Simulation summary

According to HISS+SOC, an InGa4P4As(010) slab (No. 8) (7.9 Å slab) has a conduction band minimum below the vacuum level of 3.86 eV.

At the BEEF-vdW level, a Ca2Ti3O8(110) slab (No. 12) (5.2 Å slab) shows a conduction band minimum below the vacuum level of 3.96 eV.

At the WC level, the (010) surface of Cd2ZnTe3 (Cc) (20.2 Å film) shows a conduction band minimum below the vacuum level of 4.07 eV.

At the HLE16 level, the (11-20) surface of InSbSnS (R3m) (4.8 Å film) shows a conduction band minimum below the vacuum level of 4.58 eV.

According to PBEsol+D3(BJ), a 2D slab of GaSBr (No. 31) (1 monolayer) has a conduction band minimum below the vacuum level of 4.27 eV.

At the HISS+SOC level, a Cd3S2Te(11-20) slab (No. 156) (6.4 Å slab) shows a conduction band minimum below the vacuum level of 3.62 eV.

According to DFT (LDA), a 2D slab of TaWReS6 (No. 8) (2-layer-thick film) (remark: doubtful) has a conduction band minimum below the vacuum level of 4.69 eV.

According to DFT (r2SCAN), an In3Al2Sb5(100) slab (No. 44) (4.5 Å slab) has a conduction band minimum below the vacuum level of 3.65 eV.

According to r²SCAN+rVV10, a 2D slab of Ge2ZrF8 (No. 12) (1 monolayer) has a conduction band minimum below the vacuum level of 2.31 eV.

According to DFT (r2SCAN), a HfSnS3Se(110) slab (No. 44) (10.4 Å slab) has a conduction band minimum below the vacuum level of 5.09 eV.

At the r²SCAN+rVV10 level, an ε-HFeO2(100) slab (8.3 Å slab) shows a conduction band minimum below the vacuum level of 5.29 eV.

According to BLYP, a TiSi2C3(100) slab (No. 44) (9.4 Å slab) has a conduction band minimum below the vacuum level of 3.27 eV.

According to r²SCAN+D3(BJ)-ATM, a Nb2Te3(110) slab (No. 11) (9.5 Å slab) has a conduction band minimum below the vacuum level of 3.64 eV.

At the HISS level, an In2GaP2Sb(100) slab (No. 119) (4.2 Å slab) shows a conduction band minimum below the vacuum level of 3.66 eV.

At the DFT-PBEsol level, Se-site P (site 1 of 2) in a sheet of ZrSe2I2 (1 out of 12) (remark: doubtful) shows a conduction band minimum below the vacuum level of 5.02 eV.

According to DFT (r2SCAN), a K2NaTiOF5(100) slab (No. 107) (8.8 Å slab) has a conduction band minimum below the vacuum level of 2.99 eV.

According to rMGGAC, a 2D slab of SbSe2 (No. 12) (1 monolayer) has a conduction band minimum below the vacuum level of 3.70 eV.

At the hybrid DFT (HSE06) level, a KAuSe(010) slab (No. 63) (12.2 Å slab) shows a conduction band minimum below the vacuum level of 2.14 eV.

According to DFT (LDA), a CaGeO3(11-20) slab (No. 148) (5.2 Å slab) has a conduction band minimum below the vacuum level of 3.09 eV.

According to mBEEF, a LiBaBi(11-20) slab (No. 194) (12.4 Å slab) has a conduction band minimum below the vacuum level of 2.84 eV.

At the PBEsol+D3(BJ) level, the (001) surface plane of barite (BaSO4) (10.7 Å slab) shows a conduction band minimum below the vacuum level of 1.31 eV.

According to hybrid DFT (HSE06), a FrRb2Br3(10-10) slab (No. 164) (8.6 Å slab) has a conduction band minimum below the vacuum level of 1.70 eV.

According to TASK, a 2D slab of Sb2SSeTe has a conduction band minimum below the vacuum level of 4.02 eV.

According to HISS, a 2D slab of SnBiSbTe4 has a conduction band minimum below the vacuum level of 4.29 eV.

According to DFT-PBEsol, the (11-20) surface of BaRuPtO6 (P312) (10.5 Å film) has a conduction band minimum below the vacuum level of 5.46 eV.

At the DFT (LDA) level, a BaCaCdPAs(010) slab (No. 36) (8.6 Å slab) shows a conduction band minimum below the vacuum level of 2.08 eV.

According to DFT (LDA), a SrGeSe3(001) slab (No. 12) (4.7 Å slab) has a conduction band minimum below the vacuum level of 3.53 eV.

According to DFT-PBEsol, a SrZnBiH(11-20) slab (No. 156) (6.7 Å slab) has a conduction band minimum below the vacuum level of 3.05 eV.

According to TM, a 2D slab of Pt3PdSe8 (No. 166) (2-layer-thick film) has a conduction band minimum below the vacuum level of 4.95 eV.

At the DFT (LDA) level, a 2D slab of SrGe2I6 (No. 12) (2-layer-thick film) shows a conduction band minimum below the vacuum level of 4.05 eV.

At the DFT-PBEsol level, a Pb2SnSSe2(100) slab (No. 44) (8.4 Å slab) shows a conduction band minimum below the vacuum level of 3.63 eV.

According to HSE12, a (111) film of Fr2PtI6 (about 13 Å thick (on the ordered crystal's own axes), with Rb for the outermost Fr) has a conduction band minimum below the vacuum level of 4.53 eV.